At the PBEsol on HSE06 geometries level, a complex of an Ag dopant on a Zn site and a Li dopant on a Zn site in B4 zinc oxide (charge 0, spin 1, about Cs symmetry, nucleus: Zn with 4 O at 1.96 to 1.98 Å, 3.28 Å from the atom with the most spin, mean of 2 alike) shows a quadrupole coupling constant of ⁶⁷Zn of 3.98 MHz and a net unpaired spin inside the atomic Voronoi polyhedron of 0.013 electrons.